ωB97M-V//ωB97X-D3(BJ) run on gaseous HfCp2Br, name: bromobis(cyclopentadienyl)hafnium (remark: not checked against measurements) finished: VIE = 5.93 eV, ionization energy (adiabatic) = 5.90 eV, vertical electron affinity = 0.23 eV, adiabatic electron affinity EA_ad = 0.46 eV, anion vertical electron detachment energy (VEDE) = 0.57 eV
HSE06 (partly with r2SCAN force constants) + T-matrix and Boltzmann transport run on wurtzite ZnO (P6₃mc), Zr on the Zn site, charge +2, no free-carrier scattering, 1e20 defects/cm³, averaged over directions (remark: the same calculation in r2SCAN missed its lab check on dopants that give free carriers; the change in the bonds probably reaches beyond the atoms calculated) finished: κ_L (300 K, defect mass perturbation only) = 51.4 W m⁻¹ K⁻¹
harmonic transition-state theory on RPBE//rev-vdW-DF2 run on CH₂C(CH)CH₂_ads → CH₂C(CH)CH_ads + H_ads step on the Ru/Si-terminated surface of CsCl-type RuSi(110) finished: log10 of the rate constant of the forward reaction in s⁻¹ at 200 °C = 2.6, log10 of the rate constant of the forward reaction in s⁻¹ at 300 °C = 4.4, log10 of the rate constant of the forward reaction in s⁻¹ at 400 °C = 5.6, log10 of the backward rate constant in site⁻¹ s⁻¹ at 300 °C and unit coverages = 10.0
transition-state theory on HSE06-D3(BJ)//r2SCAN+rVV10 run on otherwise H-covered Si(001)-2×1, reaction PH2* + H* → PH* + H2(g) (elimination from an adsorbed fragment; the group's H leaves with the other site's H, and its P atom bonds to that site) at neighbouring atoms of two dimers in one row (Si-PH2 and Si-H), 2.36 nm² cell (remark: not checked against measurements) finished: log₁₀ of the first-order rate constant for barrier crossing at 400 °C, in s⁻¹ = -2.6, log₁₀ of the first-order rate constant for barrier crossing at 600 °C, in s⁻¹ = 1.5, log₁₀ of the first-order rate constant for barrier crossing at 800 °C, in s⁻¹ = 4.1, log₁₀ of the first-order rate constant for barrier crossing at 1000 °C, in s⁻¹ = 5.9